K2Cr2TiTe6 (potassium chromium titanium telluride) in C2/m, no. 12 by r²SCAN+rVV10 -> computed E_CBM − E_VBM in the gapped spin channel 0.31 eV
Ca-Ga-Al compound Ca4GaAl in F-43m, no. 216 by r2SCAN meta-GGA -> computed E_CBM − E_VBM in the gapped spin channel 0.16 eV
Rb2KMgF6 (rubidium potassium magnesium fluoride) in I4/m, no. 87 by r2SCAN meta-GGA -> computed E_CBM − E_VBM in the gapped spin channel 7.85 eV
ThNp2F11 (thorium neptunium fluoride) in Ibam, no. 72 by r²SCAN+U -> computed E_CBM − E_VBM in the gapped spin channel 6.72 eV
CuVO3 (copper vanadium oxide) in Im-3, no. 204 by r2SCAN meta-GGA -> computed E_CBM − E_VBM in the gapped spin channel 0.51 eV
BaPuTi2O6 (barium plutonium titanium oxide) in Pmmm, no. 47 by r²SCAN+U -> computed E_CBM − E_VBM in the gapped spin channel 3.61 eV
Tc2Br8F in P-1, no. 2 by r²SCAN+rVV10 -> computed E_CBM − E_VBM in the gapped spin channel 1.32 eV
K5Pu3O12 in P-62m by r2SCAN meta-GGA -> computed E_CBM − E_VBM in the gapped spin channel 2.05 eV
K2CePa2Se6 in C2/m by r²SCAN+rVV10 -> computed E_CBM − E_VBM in the gapped spin channel 2.89 eV
Na3Cr2US6 (sodium chromium uranium sulfide) in C2/m, no. 12 by r2SCAN meta-GGA -> computed E_CBM − E_VBM in the gapped spin channel 2.78 eV
Y2NiFeO6 in P21/c by r²SCAN+U -> computed E_CBM − E_VBM in the gapped spin channel 2.71 eV
Rb4Np3O10 (rubidium neptunium oxide) in I4/mmm, no. 139 by r²SCAN+U -> computed E_CBM − E_VBM in the gapped spin channel 2.29 eV